r²SCAN+rVV10 run on film of A15 W(111) on trigonal Mg3Sb2(0001) finished: shortest distance across = 2.77 Å, interface dipole = 1.66 eV
r2SCAN run on Ni3ZnAl6 (P-3m1) (remark: the crystal is unstable) finished: energy given off on taking up solid Al = 0.09 eV per Al atom